DFT results

Within PBE, K2TaNbS6 [P4/m] (at 6 GPa) is found to have an electronic DOS in a window of about ±0.2 eV centered on the Fermi energy of 0.247 states/eV per atom. stishovite (SiO2) [P42/mnm] (-1.2% uniaxial strain along [110]) was studied in LDA, where its energy relative to the unstrained structure equals 2.205 meV per atom and its tension-positive uniaxial stress equals -7.777 GPa. Within PBEsol, ZrSiC2 [R3m] (+1.6% uniaxial strain along [0001]) is found to have a hole conductivity effective mass (directional harmonic mean) of 0.774 m_e, an energy relative to the unstrained structure of 3.215 meV per atom and a tension-positive uniaxial stress of 4.956 GPa. Within PBE, K3TaBi2O9 [P4/mmm] (remark: doubtful) is found to have an electronic DOS in a window of about ±0.4 eV centered on the Fermi energy of 0.172 states/eV per atom.